DFT results

Calculations on YIr2Al3 in P6/mmm with MACE-MPA-0 (machine-learned potential) yield a B_0 of 131 GPa.
Calculations on tetragonal Mo2 Ni1 Ru1 in P4/mmm, #123 with PBEsol yield a B_0 of 286 GPa.
Calculations on triclinic Li1 Na3 O6 Sn2 in P1, #1 with PBEsol yield a mean electronic dielectric constant ε_∞ of 3.190 and a direction-averaged n(0) of 1.786.
With LDA, we obtain for monoclinic I3 Mg3 P1 in Pm, #6 a formation energy per atom of -1.06 eV per atom.
With PBEsol, we obtain for antiperovskite Ca₃SnO (-0.75% biaxial strain parallel to (111)) (remark: without LO-TO splitting) a highest phonon wavenumber at q = 0 (without LO–TO splitting) of 304 cm^-1.
With LAK, we obtain for trigonal ordered In₀.₅Al₀.₅N in P3m1, #156 a direction-averaged hole mass m_h (harmonic mean) of 0.544 m_0.
With TASK, we obtain for orthorhombic ordered Mg₀.₅Hg₀.₅Te in Pmn2₁, #31 an electron effective mass of 0.18 m_0.
With HISS, we obtain for cubic In1 Rh2 Zn1 in Fm3̄m, #225 a lowest q = 0 optical phonon frequency ν_opt (minus sign if imaginary) of 184.0 cm^-1.
Calculations on tetragonal Cu1 Pt2 Sc1 in I4/mmm, #139 with PBEsol yield a Debye characteristic temperature from elastic data of 317.9 K.
Calculations on Ba2Rh2Al in R-3m with SevenNet-0 (machine-learned potential) yield a lowest q = 0 optical phonon frequency ν_opt (minus sign if imaginary) of 36.81 cm^-1.
With WC, we obtain for TiTa5C6 in P-3m1 a density of states within about 0.4 eV of the Fermi energy of 0.313 states/eV per atom.
Calculations on rhombohedral Cd4 S6 Se1 Zn3 in R3m, #160 with PBEsol yield a direction-averaged hole mass m_h (harmonic mean) of 0.393 m_0, a Hill shear modulus of 21.77 GPa, a Young's modulus (Voigt–Reuss–Hill average) of 58.71 GPa, a C11 of 95.63 GPa and a C12 of 46.36 GPa.